Simulation summary

Task: estimate the AM05 result for BaSr$_2$Zn$_3$O$_6$ [C2].
Answer: BaZnO$_2$–SrZnO$_2$ mixing energy (P3121 endmembers as reference) 0.563 meV/atom